Computed values

Q: What does r2SCAN+rVV10 give for NaBiSe₂ (C2/c)?
A: The electron effective mass in the lightest direction is 0.13 mₑ, the maximum directional electron effective mass is 2.87 mₑ, the splitting between the lowest and next conduction bands at the conduction band minimum is 0.11 eV, the minimum interband spacing to the next-higher band over near-edge electron states is 0.00 eV, the splitting between the spin-up and spin-down conduction band minima is 0.00 eV and the mh* along the lightest direction is 0.22 mₑ.

Q: What does r2SCAN+rVV10 give for K₈SnBi₄ (Fd3̄m) (temperature: 300)?
A: The c-axis lattice thermal conductivity at 300 K from the Boltzmann transport equation with r2SCAN is 0.70 W/(m·K).